Simulation summary

- the aqueous equilibrium C3H5N2⁺ ⇌ C3H4N2 + H⁺, ligand, in any protonation state: pyrazole: DLPNO-CCSD(T)/CBS//B3LYP-D4 plus ωB97M-V/SMD solvation with no outer waters and a literature proton hydration energy (remark: the same calculation in ωB97M-V/SMD missed its lab check; the method's mean absolute error on like measurements is 3.2 log units) pKa value at 25 °C -0.2